Computed values

| compound | space group | case | method | remark | calculated band gap [eV] | lab value |
|---|---|---|---|---|---|---|
| gamma-cesium lead iodide | - | uniaxial strain ε = -0.8% along [100] | AM05 | - | 2.50 | - |
| WTiMo2Te8 | Pmm2, No. 25 | under an applied pressure of 1 GPa | HSE06 | - | 0.00 | - |
| 10H-SiC | P3m1 | at 4 GPa | r²SCAN+D4 | - | 2.38 | SiC (hexagonal, P63mc) at ambient pressure: band gap 3.0 eV (300 K) |
| Po3TeSe8 | P2/m, No. 10 | - | vdW-DF2 | doubtful: the gap is so narrow that the bands may be crossed or inverted | 0.10 | - |
| SrNi2Si | R-3m, No. 166 | - | SCAN+rVV10 | - | 0.00 | - |
| CdBeSeTe | Pmm2, No. 25 | - | r²SCAN+D3(BJ)-ATM | - | 1.49 | - |
| La2Pd2GeAs | P-6m2, No. 187 | under an applied pressure of 2 GPa | HSE06 | - | 0.00 | - |
| Mg6Ag2Pd | P-3m1, No. 164 | cell parameters taken from Mg6Rh2Pd | rMS-RPBEl | - | 0.00 | - |